DFT results

Compound; Space group; Theory; Remark; Formation energy per atom [eV atom⁻¹]
Ga5AlP6; P3m1; HSE06; doubtful: it includes the strain energy of another functional's geometry; -0.55